First-principles data

According to r2SCAN, Si on Y's site next to Zr on Y's site in cubic Y2O3 (Ia-3) (charge -2, on the Y site with 6 O at 2.25 to 2.33 Å and the Y site with 6 O at 2.28 Å) (remark: such values missed their lab check) has an initial-state O 1s binding-energy shift from the perfect crystal (one atom 3.4 Å from the defect's centre, the lower in value of 2 sorts there) of -1.25 eV, an initial-state O 1s binding-energy shift from the perfect crystal (one atom 3.4 Å from the defect's centre, the higher in value of 2 sorts there) of -0.21 eV, an initial-state O 1s binding-energy shift from the perfect crystal (one atom 4.4 Å from the defect's centre) of -0.40 eV, an initial-state O 1s binding-energy shift from the perfect crystal (one atom 4.5 Å from the defect's centre) of -0.23 eV, an initial-state O 1s binding-energy shift from the perfect crystal (one atom 4.8 Å from the defect's centre) of -0.65 eV and an initial-state O 1s binding-energy shift from the perfect crystal (one atom 5.1 Å from the defect's centre) of -0.66 eV.
According to r2SCAN, F on O's site next to Mg on Al's site in rhombohedral LaAlO3 (R-3c) (charge 0) (remark: such values missed their lab check) has an initial-state O 1s binding-energy shift from the perfect crystal (mean over 4 atoms 2.2 Å from the defect's centre) of -0.32 eV, an initial-state O 1s binding-energy shift from the perfect crystal (one atom 3.0 Å from the defect's centre) of -0.31 eV, an initial-state O 1s binding-energy shift from the perfect crystal (mean over 2 atoms 3.3 Å from the defect's centre) of 0.08 eV, an initial-state O 1s binding-energy shift from the perfect crystal (one atom 3.4 Å from the defect's centre) of 0.08 eV, an initial-state O 1s binding-energy shift from the perfect crystal (one atom 3.5 Å from the defect's centre) of 0.08 eV and an initial-state O 1s binding-energy shift from the perfect crystal (one atom 4.8 Å from the defect's centre) of 0.18 eV.
At the r2SCAN level, the (Mg_Zr + Cl_O) complex in monoclinic ZrO2 (No. 14) (net charge +3, at the O lattice position having 3 Zr atoms 2.05 to 2.16 Å away) (remark: such values missed their lab check) shows an initial-state O 1s binding-energy shift from the perfect crystal (one atom 1.3 Å from the defect's centre) of 3.31 eV, an initial-state O 1s binding-energy shift from the perfect crystal (one atom 1.7 Å from the defect's centre) of 3.20 eV, an initial-state O 1s binding-energy shift from the perfect crystal (one atom 2.4 Å from the defect's centre) of 0.42 eV, an initial-state O 1s binding-energy shift from the perfect crystal (one atom 2.7 Å from the defect's centre, the lower in value of 2 sorts there) of 0.09 eV, an initial-state O 1s binding-energy shift from the perfect crystal (one atom 2.7 Å from the defect's centre, the higher in value of 2 sorts there) of 0.18 eV and an initial-state O 1s binding-energy shift from the perfect crystal (one atom 2.8 Å from the defect's centre) of 0.03 eV.
At the r2SCAN level, the (Ba_Hf + Al_Hf) complex in baddeleyite-type HfO2 (q = -3) (remark: such values missed their lab check) shows an initial-state O 1s binding-energy shift from the perfect crystal (one atom 3.4 Å from the defect's centre, the lower in value of 2 sorts there) of -1.16 eV, an initial-state O 1s binding-energy shift from the perfect crystal (one atom 3.4 Å from the defect's centre, the higher in value of 2 sorts there) of -0.74 eV, an initial-state O 1s binding-energy shift from the perfect crystal (one atom 3.5 Å from the defect's centre, the lower in value of 2 sorts there) of -1.60 eV, an initial-state O 1s binding-energy shift from the perfect crystal (one atom 3.5 Å from the defect's centre, the higher in value of 2 sorts there) of -1.20 eV, an initial-state O 1s binding-energy shift from the perfect crystal (one atom 3.7 Å from the defect's centre) of -0.42 eV and an initial-state O 1s binding-energy shift from the perfect crystal (one atom 4.1 Å from the defect's centre) of -0.96 eV.
At the r2SCAN level, the (P_Si + La_Hf) complex in HfSiO4 (No. 141) (q = 0) (remark: such values missed their lab check) shows an initial-state O 1s binding-energy shift from the perfect crystal (mean over 2 atoms 1.4 Å from the defect's centre) of 0.67 eV, an initial-state O 1s binding-energy shift from the perfect crystal (mean over 2 atoms 2.5 Å from the defect's centre) of -0.51 eV, an initial-state O 1s binding-energy shift from the perfect crystal (mean over 2 atoms 2.8 Å from the defect's centre) of 0.91 eV, an initial-state O 1s binding-energy shift from the perfect crystal (mean over 2 atoms 2.9 Å from the defect's centre) of -0.44 eV, an initial-state O 1s binding-energy shift from the perfect crystal (mean over 2 atoms 3.8 Å from the defect's centre) of -0.36 eV and an initial-state O 1s binding-energy shift from the perfect crystal (mean over 2 atoms 4.5 Å from the defect's centre) of 0.06 eV.
At the r2SCAN level, the (H_i + In_Ga) complex in monoclinic Ga2O3 (net charge +1, at the Ga lattice position having 6 O atoms 1.94 to 2.07 Å away) (remark: such values missed their lab check) shows an initial-state O 1s binding-energy shift from the perfect crystal (one atom 0.9 Å from the defect's centre) of 2.02 eV, an initial-state O 1s binding-energy shift from the perfect crystal (one atom 2.3 Å from the defect's centre) of 0.35 eV, an initial-state O 1s binding-energy shift from the perfect crystal (one atom 2.4 Å from the defect's centre) of 0.56 eV, an initial-state O 1s binding-energy shift from the perfect crystal (one atom 2.7 Å from the defect's centre) of 0.28 eV, an initial-state O 1s binding-energy shift from the perfect crystal (mean over 2 atoms 2.8 Å from the defect's centre) of 0.39 eV and an initial-state O 1s binding-energy shift from the perfect crystal (one atom 2.9 Å from the defect's centre) of 0.30 eV.
According to r2SCAN, F on O's site next to Y on Ge's site in α-quartz GeO2 (P3121) (charge 0) (remark: such values missed their lab check) has an initial-state O 1s binding-energy shift from the perfect crystal (one atom 3.2 Å from the defect's centre) of -0.09 eV, an initial-state O 1s binding-energy shift from the perfect crystal (one atom 3.4 Å from the defect's centre, the lower in value of 2 sorts there) of 0.05 eV, an initial-state O 1s binding-energy shift from the perfect crystal (one atom 3.4 Å from the defect's centre, the higher in value of 2 sorts there) of 0.47 eV, an initial-state O 1s binding-energy shift from the perfect crystal (one atom 3.6 Å from the defect's centre, the lower in value of 2 sorts there) of 0.23 eV, an initial-state O 1s binding-energy shift from the perfect crystal (one atom 3.6 Å from the defect's centre, the higher in value of 2 sorts there) of 0.51 eV and an initial-state Ge 2p binding-energy shift from the perfect crystal (one atom 3.6 Å from the defect's centre) of -0.50 eV.
At the r2SCAN level, the (Hf_Al + Ca_Al) complex in α-Al2O3 (q = 0) (remark: such values missed their lab check) shows an initial-state O 1s binding-energy shift from the perfect crystal (mean over 3 atoms 1.6 Å from the defect's centre) of -0.12 eV, an initial-state O 1s binding-energy shift from the perfect crystal (mean over 3 atoms 2.8 Å from the defect's centre) of -0.83 eV, an initial-state O 1s binding-energy shift from the perfect crystal (mean over 3 atoms 3.0 Å from the defect's centre) of 0.36 eV and an initial-state O 1s binding-energy shift from the perfect crystal (mean over 2 atoms 4.6 Å from the defect's centre) of -0.32 eV.